DFT results

When a surface W atom (bonded to H and 10 W; level with the adsorbate-free surface's top heavy atom; one of 2 alike) beside the adsorbed product of the step Et* → CH2=CH2* + H* (earlier: Et is adsorbed alone) on clean W(110) surface (adsorbed at an areal density of 0.88/nm²) is calculated with r2SCAN on r2SCAN+rVV10 geometries (remark: the product may have lower forms), the Bader atomic charge q(W) in the electronic ground state is 0.12 e, the final-state Bader charge of W, including the core-hole charge is -0.47 e and the range of initial-state W 4f7/2 core-level shifts among like atoms (max − min) is 0.08 eV.